First-principles data

r2SCAN meta-GGA gives Zr4SnC3 (space group R-3m) a magnetization M of 0.00 Bohr magnetons per atom. r2SCAN meta-GGA gives SrS2 (space group I4/mcm) a magnetization M of 0.00 Bohr magnetons per atom. r2SCAN meta-GGA predicts that NaBCl4 (space group I-4) has a magnetization M of 0.00 Bohr magnetons per atom. r2SCAN meta-GGA gives LiMgIn (space group I4mm) a magnetization M of 0.00 Bohr magnetons per atom. optB88-vdW predicts that SbICl2 (space group Immm) has a magnetization M of 0.00 Bohr magnetons per atom. r²SCAN+rVV10 gives Sn2ClF3 (space group Cmcm) a magnetization M of 0.00 Bohr magnetons per atom. r²SCAN+rVV10 gives BS (space group P-3m1) a magnetization M of 0.00 Bohr magnetons per atom. r²SCAN+rVV10 predicts that Cs2NaCrCl6 (space group Fm-3m) has a magnetization M of 0.00 Bohr magnetons per atom. r2SCAN meta-GGA predicts that Ni3ZnGaSn (space group P-6m2) has a magnetization M of 0.00 Bohr magnetons per atom. r2SCAN meta-GGA predicts that La2MgSi2Te2 (space group P3m1) has a magnetization M of 0.00 Bohr magnetons per atom. r²SCAN+rVV10 gives rhombohedral Cr2S3 (remark: the magnetic order is undecided) a magnetization M of 0.00 Bohr magnetons per atom. r2SCAN meta-GGA predicts that RbCaIrH6 (space group R3m) has a magnetization M of 0.00 Bohr magnetons per atom. r²SCAN+rVV10 gives RbIn4 (space group I4/mmm) a magnetization M of 0.00 Bohr magnetons per atom. r2SCAN meta-GGA predicts that CsGe3NbO9 (space group R32) has a magnetization M of 0.00 Bohr magnetons per atom. r2SCAN meta-GGA gives TaPdAu2 (space group Pmmn) a magnetization M of 0.00 Bohr magnetons per atom. r²SCAN+rVV10 gives AgSb2Se3Cl (space group P-1) a magnetization M of 0.00 Bohr magnetons per atom.